{"compound": "single Nb adatom at a close-packed step of Ta(110)", "method": "r2SCAN+rVV10", "remark": "this method missed its lab check on metal adatoms; the program warned about an electronic state; the slab's magnetism may be an artefact", "E_ads(step foot) relative to the gas-phase atom (negative = exothermic) [eV]": -6.819}
{"compound": "a single Pd adatom at a B step (with a triangular microfacet) of Rh(111)", "method": "PBEsol", "remark": "the same calculation in r2SCAN+rVV10 missed its lab check on metal adatoms", "E_ads(step foot) relative to the gas-phase atom (negative = exothermic) [eV]": -4.497}
{"compound": "single Ru adatom at a close-packed step of Au(100)", "method": "r2SCAN+rVV10", "remark": "this method missed its lab check on metal adatoms; the adatom is metastable, as it's lower once it enters or rearranges the surface", "E_ads(step foot) relative to the gas-phase atom (negative = exothermic) [eV]": -4.166}
{"compound": "individual Ir adatom at the Pt(111) B-step with triangular microfacets", "method": "r2SCAN+rVV10", "remark": "this method missed its lab check on metal adatoms; functionals disagree on its spin; the slab's magnetism may be an artefact", "E_ads(step foot) relative to the gas-phase atom (negative = exothermic) [eV]": -5.943}